DFT results

* zirconium germanate (ZrGeO4) (Cmmm): MACE-MPA-0 (machine-learned potential) shear modulus (Hill average) 96.34 GPa, Young's modulus (Hill average) 248.4 GPa, Poisson's ratio (Hill average) 0.289, longitudinal speed of sound in a polycrystal 7.707 km/s, transverse speed of sound in a polycrystal 4.198 km/s, elastic Debye temperature 617.0 K
* hafnium cobalt platinum silicide (Hf2CoPt3Si4) (P-4m2), under biaxial strain of +4.5% in the (001) plane, other dimensions fixed: PBE net magnetic moment 0.1 μB per atom
* wurtzite CdSe (P63mc), at 4 GPa: LDA hole mass (harmonic mean over directions) 0.150 m_e [experiment: CdSe (P63mc) at ambient pressure: hole mass 0.6 m_e]
* Fe-Co-Pt compound Fe4Co3Pt (Cmmm): MACE-MPA-0 (machine-learned potential) (remark: without LO-TO splitting) highest zone-center phonon frequency 267 cm⁻¹
* zinc-blende cadmium sulfide: PW91 bulk modulus 55 GPa [experiment: CdS (greenockite, P63mc): bulk modulus 60.7 GPa (single crystal, 298 K, adiabatic, constant electric field)]
* In3Ga2P2As3 (R3m): PBE0 computed band gap 1.4 eV
* Ge2N2O (Cmc21): LDA mean electron effective mass 0.33 electron masses
* orthorhombic tridymite (silica) (C2221), under biaxial strain of +2% in the (001) plane, other dimensions fixed: HSE06@PBE computed band gap 7.3 eV [experiment: unstrained SiO2 (amorphous, fused silica): band gap 9.0 eV (298 K)]